| Compound | Case | Functional | Remark | Result |
|---|---|---|---|---|
| free-standing (001) slab of tetragonal (P42/nmc) ZrO2 with 6 cation layers | indexing cell: 3.6 × 3.6 × 5.2 Å, surface substitution: O → 2 Cl, count on each face: 1 per 26 Å² cell | HSE06 on r²SCAN+rVV10 geometries | not checked against measurements; it may have no barrier to the lower form; only metastable; the k-mesh can miss a band edge | ionisation potential averaged over the two faces 8.73 eV; electron affinity referenced to the mean vacuum level of the two surfaces 4.36 eV; theoretical Eg (counting any surface states) 4.38 eV |
| antipolar o-HfO2 (001) film (Pbca, freestanding, 6 cation layers thick) | indexing cell 10.0 Å × 5.2 Å × 5.0 Å, H2O uptake of 5 per 52 Å² per side | r²SCAN+rVV10 | the same calculation in HSE06 missed its lab check; some molecules are loosely bound and turn easily; sensitive to the arrangement of H; the k-mesh can miss a band edge | ionisation energy from the bulk band edge (mean of both faces) 6.33 eV |